Computed values

ordered SrI0.5Cl1.5 (space group Amm2, no. 38) by r2SCAN+rVV10 -> field gradient Vzz (I) 12.5 ×10²¹ V/m², field gradient's asymmetry (I) 0.76, quadrupole coupling size (I) 208 MHz, highest NQR line (I) 57.2 MHz
BeZnTe2 (space group Pna21, no. 33) by r2SCAN+rVV10 -> field gradient Vzz (Zn) 0.27 ×10²¹ V/m², field gradient's asymmetry (Zn) 0.75, quadrupole coupling size (Zn) 0.806 MHz, highest NQR line (Zn) 0.222 MHz, field gradient Vzz (Be) 0.02 ×10²¹ V/m², field gradient's asymmetry (Be) 0.23